{"compound": "adsorbed C₂H₆ on clean anatase-TiO₂(101)", "system": "intact molecule, surface coverage 0.86 nm^-2", "method": "r²SCAN+rVV10", "shortest bond from adsorbate H to surface Ti [Å]": 2.51, "largest change in C-H bond length on adsorption [Å]": 0.007, "largest change in C-C bond length on adsorption [Å]": -0.001}
{"compound": "SiH2 adsorbed on bare TiN(100)", "system": "coverage 0.86 per nm², intact", "method": "r²SCAN+rVV10", "shortest bond from adsorbate H to surface Ti [Å]": 2.05, "shortest bond from adsorbate Si to surface N [Å]": 1.81, "largest change in Si-H bond length on adsorption [Å]": 0.067}